With r²SCAN+D3(BJ)+SOC, we obtain for the (101) surface of MoPt5Cu4 (P4/mmm) (10.9 Å film) (remark: doubtful: it includes the strain energy of another functional's geometry) a surface energy of 2.69 J/m2.